First-principles data

PET-OMat-S (machine-learned potential) run on rhombohedral In7P5As2 (R3m) (remark: without LO-TO splitting) finished: highest optical phonon frequency at Γ = 311 cm-1
LDA run on Lu2ZnTiO6 (R-3) finished: ΔHf = -3.3 eV per atom
PBEsol run on hexagonal Cu5Si (copper silicide) (P-62m) finished: density of states N(E) averaged over approximately EF ± 0.2 eV = 0.314 states/eV per atom, Hill-averaged shear modulus GH = 57.41 GPa, E_Hill = 154.8 GPa, elastic constant C11 = 244.8 GPa, elastic constant C12 = 154.5 GPa, elastic constant C13 = 107.8 GPa
TASK run on trigonal BaSnSb2O8 (P-3m1) (remark: doubtful) finished: mh* (harmonic average over directions) = 2.349 mₑ